[r²SCAN+rVV10] Al(111) clean surface, reaction CCTBA → CO* + C11H10Co2O5* (dissociative adsorption), 1.10 nm² slab cell: Co-C distance at the transition state (a bond that the reaction breaks) = 3.02 Å, lower bound on the transition state's imaginary frequency = 57 cm-1